Compound  Space group  Functional  Remark  Result
ScKS$_2$  P$\bar{3}$m1  rMS-RPBEl  -  m$_e$* 0.92 m_0
Cd2HfO4  C2/m  HSE06 hybrid DFT  without LO-TO splitting  highest phonon wavenumber at q = 0 (without LO–TO splitting) 691 cm-1
ordered In$_{0.4}$Ga$_{0.6}$As$_{0.2}$Sb$_{0.8}$  R3m  r2SCAN meta-GGA  -  a-axis lattice constant 4.395 angstrom; unit-cell parameter c 53.86 angstrom; density ρ 5.533 g/cc; ⟨d$_{NN}$⟩ 2.633 angstrom
ZnBaO$_2$  Cmcm  r2SCAN meta-GGA  -  formation enthalpy -2.3 eV per atom